Computed values

At the r²SCAN+U level, monoclinic Sr2MnMoO6 (No. 14) shows a computed smallest valence-to-conduction band separation at the same k-point of 1.36 eV.

According to r²SCAN, Mg2CoH5 (P4/nmm) has a computed smallest valence-to-conduction band separation at the same k-point of 1.57 eV.